Computed values

crystal; method; remark; log10 of the forward rate constant in s⁻¹ (200 °C); log10 of the forward rate constant in s⁻¹ (300 °C); log10 of the forward rate constant in s⁻¹ (400 °C); log10 of the backward rate constant in s⁻¹ (300 °C, per site at unit coverages)
ligand-dissociation step Ru(CH₃C(CH₂)C(CH₂)CH₂)* ⟶ Ru* + CH₃C(CH₂)C(CH₂)CH₂* at the Ru(101̄5) surface; harmonic transition-state theory on RPBE//rev-vdW-DF2; "the saddle has no imaginary mode on a rigid slab; the barrier may be far too high, as the path may not begin at the reactant's lowest pose"; 4.3; 5.9; 7.0; 7.4
conversion of the ring species cyclo[CH₂CH₂CH₂CH₂CH₂CH]* to cyclo[CH₂CH₂CH₂CH₂CHCH]* with release of H* onto Mo(111); harmonic transition-state theory on rev-vdW-DF2; this method missed its lab check on barriers; 10.7; 11.1; 11.4; 6.3